First-principles data

Hf at the Σ7 (321)[-111] symmetric tilt grain boundary in bcc Mo, one solute atom per 0.93 nm²
functional: r2SCAN
remark: only its sign was checked against measurements
Rice-Wang change in the work of separation per solute atom (negative if embrittling) (solute left where the cleavage finds it): 0.14 eV
change in the work of separation per area (solute left where the cleavage finds it): 0.02 J/m²